DFT results

Formula	Case	Functional	Remark	Shortest bond from adsorbate Mg to surface O [Å]
MgCp2 adsorbed on Ru(0001), with a quarter layer of O in hcp hollows (2×2)	0.99 intact molecules per nm²	vdW-DF2	partly dissociated, with a bond stretched by over 18%	1.98